DFT results

According to transition-state theory on optB88-vdW//r2SCAN+rVV10, the reaction MoOCl4 → MoCl4* + O* on Ru(0001), with a full layer of H in fcc hollows (1.01 nm² cell, gas at 10 Pa) (remark: r2SCAN+rVV10 missed its lab check on sticking probabilities; another reaction may be faster; crowded by its periodic images; the adsorbed molecule is an ion; with estimated vibrations) has a log k (base 10, k in s⁻¹) for the surface reaction from the adsorbed state at 250 °C of -4.1.
At the rev-vdW-DF2//r2SCAN+rVV10 level, the reaction MoF6 → MoF5* + F* at a full inhibitor layer of butylphosphonic acid (bound by BuPO3H2 + OH* → PC4H10O3* + H2O; 5.4 per nm²), less one molecule per cell, on a-Al2O3 with a surface OH coverage of 7.2 per nm² (surface cell area 1.11 nm²) (remark: not checked against measurements; a higher saddle may lie on the way; an unconfirmed saddle; one patch of a glass that a learned potential made; the reference layer relaxed to a lower form; the slab has a lower form) shows an inhibitor-induced shift in transition-state energy (inhibited minus uninhibited surface, each at its best site) of 1.06 eV.
According to transition-state theory on HSE06-D3(BJ)//r2SCAN+rVV10, tricarbonyl(trimethylenemethane)ruthenium adsorbed on a full inhibitor layer of (3-aminopropyl)triethoxysilane (bound by APTES + H* → SiC7H18NO2* + C2H6O; 0.7 per nm²) on SiOCH, modeled as methylated amorphous SiO2 with 2.8 Si-CH3 and 1.4 OH per nm² (1.45 nm² slab cell, gas phase at 10 Pa) (remark: not checked against measurements; one patch of a glass that a learned potential made; the slab may have a lower form; with estimated vibrations) has a common logarithm of the fraction of sites occupied by the intact molecule at equilibrium at 250 °C, disregarding reactions of -7.4.
At the transition-state theory on optB88-vdW//r2SCAN+rVV10 level, tetrakis(dimethylamido)hafnium adsorbed on a full inhibitor layer of dichlorodimethylsilane (bound by SiMe2Cl2 + H* → SiC2H6Cl* + HCl; 3.3 per nm²) on a-HfO2 with a surface OH coverage of 6.7 per nm² (surface cell area 1.19 nm²) (remark: not checked against measurements; one patch of a glass that a learned potential made; with estimated vibrations) shows an activation energy for molecular desorption from the Arrhenius equation at 250 °C of 0.87 eV, a log10 of the rate coefficient for molecular desorption in s⁻¹ at 150 °C of 8.7, a log10 of the rate coefficient for molecular desorption in s⁻¹ at 250 °C of 10.7 and a log10 of the rate coefficient for molecular desorption in s⁻¹ at 350 °C of 12.0.
At the optB88-vdW//r2SCAN+rVV10 level, the reaction N-H* + SiCl4 → N-SiCl3* + HCl on a-Si3N4 with an areal density of 4.3 per nm² for NH2 and 4.3 per nm² for NH (surface cell area 1.16 nm²) (remark: r2SCAN+rVV10 missed its lab check on barriers; a lower path may exist; an adduct forms first, over the path's highest saddle; its edge-sharing tetrahedra may be unusually reactive; one patch of a glass that a learned potential made; the slab has a lower form) shows a transition-state energy (relative to the separated reactants, after an earlier step) of -0.51 eV and a transition-state energy of an earlier step on adsorption (relative to the separated reactants) of -0.35 eV.
At the r2SCAN+rVV10 level, the reaction [C4H9O3P]H* + Hf(NMe2)4 → [C4H9O3P]Hf(NMe2)3* + HNMe2 (Hf(NMe2)4 = tetrakis(dimethylamido)hafnium) at a full inhibitor layer of butylphosphonic acid (bound by BuPO3H2 + OH* → PC4H10O3* + H2O; 3.4 per nm²) on amorphous MoO3 with 4.1 OH per nm² (a model of molybdenum's native oxide) (1.46 nm² cell) (remark: not checked against measurements; a chelated product may be lower; may be too low, as electrons probably enter the slab's coarsely sampled conduction band; one patch of a glass that a learned potential made) shows an adsorbed-product state energy with respect to the isolated reactants of -2.78 eV and a net reaction energy with reactants and products at infinite separation of -1.87 eV.
According to transition-state theory on rev-vdW-DF2//r2SCAN+rVV10, the reaction RuCp2 → Ru(C5H5)* + C5H5* (RuCp2 = bis(cyclopentadienyl)ruthenium) on a-InGaZnO4 with a surface OH coverage of 6.9 per nm² (1.16 nm² slab cell, gas phase at 10 Pa) (remark: this method missed its lab check on sticking probabilities; one patch of a glass that a learned potential made; other bonds change too; the saddle may be that of another motion; the slab has a lower form; with estimated vibrations) has a log k (base 10, k in s⁻¹) for the surface reaction from the adsorbed state at 250 °C of -12.6.
According to r2SCAN+rVV10, bis(ethylcyclopentadienyl)ruthenium adsorbed on a full inhibitor layer of butanethiol (bound by BuSH → C4H9S* + ½ H2; 5.0 per nm²), less one molecule per cell, on Mo(110) surface covered by half a monolayer of oxygen on triply coordinated sites in a (2×1) pattern (surface cell area 1.82 nm²) (remark: not checked against measurements; a better pose may have been missed; the reference layer relaxed to a lower form) has an adsorption energy of the intact molecule, negative when bound of -0.65 eV.
At the rev-vdW-DF2//r2SCAN+rVV10 level, the reaction HfCl4 → HfCl3* + Cl* at a full inhibitor layer of aniline (bound by aniline + OH* → C6H6N* + H2O; 3.3 per nm²), less one molecule per cell, on hydroxylated hexagonal La2O3(0001) (10.0 OH/nm²) (surface cell area 1.20 nm²) (remark: not checked against measurements; other bonds change too; the inhibitors move aside, over an unknown barrier; the slab has a lower form; the surface has many forms, and lower ones may exist) shows an adsorbed-product state energy with respect to the isolated reactants of -1.90 eV.
At the r2SCAN+rVV10 level, the reaction [C4H9O3P]H* + MoCl5 → [C4H9O3P]MoCl4* + HCl at a full inhibitor layer of butylphosphonic acid (bound by BuPO3H2 → PC4H10O3* + ½ H2; 5.2 per nm²), less one molecule per cell, on clean distorted cubic-phase TaN(100) (surface cell area 1.54 nm²) (remark: not checked against measurements; a structure isn't fully relaxed; from a constrained structure, not a true saddle; the ideal slab's distortion is peculiar to this cell; the reference layer relaxed to a lower form; the true top may be higher) shows a transition-state energy relative to the separated reactants of -0.09 eV.
At the transition-state theory on rev-vdW-DF2//r2SCAN+rVV10 level, tricarbonyl(trimethylenemethane)ruthenium adsorbed on a full inhibitor layer of pyridine (bound by pyridine → C5H4N* + ½ H2; 4.2 per nm²) on clean Pt(111) (1.67 nm² slab cell, gas phase at 10 Pa) (remark: not checked against measurements; with estimated vibrations) shows a common logarithm of the fraction of sites occupied by the intact molecule at equilibrium at 250 °C, disregarding reactions of -10.3.
According to transition-state theory on r2SCAN+rVV10 (no better than guessing on published processes), the initial uptake of bis(ethylbenzene)molybdenum with no inhibitor on clean Mo(110) surface versus an a-InGaZnO4 surface with 6.9 OH groups per nm² (under 10 Pa of precursor) (remark: this method missed its lab check on sticking probabilities; first steps on ideal surfaces, not a film's selectivity; one patch of a glass that a learned potential made; the slab has a lower form; this approach missed its lab check on selectivity; uptake on InGaZnO4 may be too low; uptake on Mo(110) may be too high) has an orders of magnitude by which uptake on Mo(110) is faster than on InGaZnO4 at 250 °C of 7.5 and an orders of magnitude by which uptake on Mo(110) is faster than on InGaZnO4 at 350 °C of 7.0.
At the r2SCAN+rVV10 level, the reaction Ru(acac)2(CO)2 → C12H13O6Ru* + H* (by C-H scission, with the H going to the surface's N; Ru(acac)2(CO)2 = bis(acetylacetonato)dicarbonylruthenium) on bare TiN(100) (1.78 nm² cell) shows a Bader charge of the reacting Ti atom at the transition state of 1.98 e, a Bader charge of the reacting N atom at the transition state of -1.71 e, a Bader charge of the reacting C atom at the transition state of -0.31 e and a Bader charge of the reacting H atom at the transition state of 0.31 e.
According to transition-state theory on r2SCAN+rVV10, the reaction Zr(NMe2)4 → C8H23N4Zr* + H* (by C-H scission; Zr(NMe2)4 = tetrakis(dimethylamido)zirconium) at a full inhibitor layer of aniline (bound by aniline → C6H6N* + ½ H2; 2.7 per nm²), less one molecule per cell, on clean W(110) (1.48 nm² slab cell, gas phase at 10 Pa) (remark: not checked against measurements; assumes that the H is carried off; its electronic state is in doubt; with estimated vibrations) has a base-10 logarithm of the per-site net rate in s⁻¹ at 150 °C, assuming no competing reactions of -0.9, a base-10 logarithm of the per-site net rate in s⁻¹ at 250 °C, assuming no competing reactions of -2.1 and a base-10 logarithm of the per-site net rate in s⁻¹ at 350 °C, assuming no competing reactions of -2.9.
At the r2SCAN+rVV10 level, a full inhibitor layer of trimethoxy(propyl)silane (bound by Si(nPr)(OMe)3 + H* → SiC5H13O2* + CH4O) on wurtzite CoO(0001) with 5.7 bridging OH per nm² (a model of cobalt's native oxide) (1.40 nm² cell, 2.8 molecules per nm²) (remark: the layer with a gap isn't in its best packing) shows a largest pinhole diameter after desorption of the least strongly bound molecule of 3.7 Å.
At the optB88-vdW//r2SCAN+rVV10 level, (tert-butyl)phosphine adsorbed on (2×1)-reconstructed Si0.5Ge0.5(100) with each dimer atom capped by one H (surface cell area 1.22 nm²) (remark: not checked against measurements; one random arrangement of the alloy) shows an adsorption energy of the intact molecule, negative when bound of -0.47 eV.
At the transition-state theory on r2SCAN+rVV10 level, the reaction Mo(PhEt)2 → C16H19Mo* + H* (by C-H scission; Mo(PhEt)2 = bis(ethylbenzene)molybdenum) on clean Co(0001) (1.47 nm² slab cell, gas phase at 10 Pa) (remark: this method missed its lab check on sticking probabilities; a higher saddle may lie on the way; a lower path may exist; with estimated vibrations) shows a log10 of the reverse rate constant in s⁻¹ at 250 °C of 3.9.
At the r2SCAN+rVV10 level, MoO2Cl2 adsorbed on 2×1-reconstructed Ge(100) with both atoms of each dimer terminated by one H apiece (surface cell area 1.28 nm²) shows a shortest molybdenum–hydrogen distance, from the molecule to the surface of 2.60 Å.
At the optB88-vdW//r2SCAN+rVV10 level, the reaction Mo(PhEt)2 → C16H19Mo* + H* (by C-H scission; Mo(PhEt)2 = bis(ethylbenzene)molybdenum) on clean Cu(111) (surface cell area 1.48 nm²) (remark: r2SCAN+rVV10 missed its lab check on barriers; a structure isn't fully relaxed; the path was followed in a higher electronic state; the saddle may be that of another motion) shows a transition-state energy relative to the separated reactants of 0.01 eV.
According to transition-state theory on ωB97M-V//r2SCAN+rVV10, the reaction Ru(cymene)(chd·H)* + H2 → RuH(cymene)* + chd·H2 on hydroxylated monoclinic ZrO2(-111), with 4.5 bridging OH per nm², carrying the product of O-H* + Ru(cymene)(chd) → O-Ru(cymene)(chd·H)* (1.33 nm² slab cell, gas phase at 10 Pa) (remark: not checked against measurements; a lower path may exist) has a base-10 logarithm of the per-site net rate in s⁻¹ at 150 °C, assuming no competing reactions of -8.9, a base-10 logarithm of the per-site net rate in s⁻¹ at 250 °C, assuming no competing reactions of -6.1, a base-10 logarithm of the per-site net rate in s⁻¹ at 350 °C, assuming no competing reactions of -4.4 and a base-10 logarithm of the per-site net rate in s⁻¹ at 450 °C, assuming no competing reactions of -3.3.
According to transition-state theory on r2SCAN+rVV10, the reaction MoCl5 → MoCl4* + Cl* (opening one of the surface's Si-Si bonds) on Si(100)-(2×1), with one Cl on each dimer atom (1.18 nm² cell, gas at 10 Pa) (remark: this method missed its lab check on sticking probabilities; a spin crossing wasn't calculated; an upper limit; with estimated vibrations) has a log10 of the pre-exponential factor for the reaction from the adsorbed state in s⁻¹ at 250 °C of 11.1 and a log k (base 10, k in s⁻¹) for the surface reaction from the adsorbed state at 250 °C of -4.7.
According to transition-state theory on r2SCAN+rVV10, the reaction Hf(NMe2)4 → C8H23HfN4* + H* (by C-H scission; Hf(NMe2)4 = tetrakis(dimethylamido)hafnium) at a full inhibitor layer of (dimethylamino)trimethylsilane (bound by SiMe3(NMe2) → SiC5H14N* + H*; 2.7 per nm²) on unpassivated (111)-oriented CoSi2 with a terminal Si-Co-Si trilayer (1.10 nm² slab cell, gas phase at 10 Pa) (remark: not checked against measurements; from a constrained structure, not a true saddle; with estimated vibrations) has a log10 of the pre-exponential factor for the reaction from the adsorbed state in s⁻¹ at 250 °C of 6.5 and a log k (base 10, k in s⁻¹) for the surface reaction from the adsorbed state at 250 °C of -30.7.
According to r2SCAN+rVV10, the reaction C4H10O3P* + H2 → BuPO3H2 + H* at a full inhibitor layer of butylphosphonic acid (bound by BuPO3H2 → PC4H10O3* + H*; 3.8 per nm²) on bare C54-TiSi2(001) (1.57 nm² cell) (remark: this method missed its lab check on layers' densities and losses; a higher saddle may lie on the way; the slab has a lower form) has an activation energy from the adsorbed state of 0.81 eV and a transition-state energy relative to the separated reactants of 0.79 eV.
According to transition-state theory on rev-vdW-DF2//r2SCAN+rVV10, the reaction Mo(PhEt)2 → Mo(PhEt)* + PhEt (Mo(PhEt)2 = bis(ethylbenzene)molybdenum) on OH-terminated 4H-SiC(0001) (one OH per surface Si atom) (0.98 nm² slab cell, gas phase at 10 Pa) (remark: this method missed its lab check on sticking probabilities; a lower path may exist; crowded by its periodic images; on the hexagonally stacked one of this polytype's two terraces; the path was followed in a higher electronic state; the saddle covers only part of the step; the saddle may be that of another motion) has a log10 of the reverse rate constant in s⁻¹ at 250 °C of 2.8 and a log10 of the reaction probability per surface collision at 250 °C of -21.0.